When clinokurchatovite CaMgB$_{2}$O$_{5}$ is calculated with r²SCAN, the 2p-projected electron count per B site in the occupied bands is 1.1, the normalized first moment of the occupied B 2p projected density of states about the VBM is -4.46 eV, the 2p-projected electron count per O site in the occupied bands is 5.1 and the normalized first moment of the occupied O 2p projected density of states about the VBM is -2.59 eV.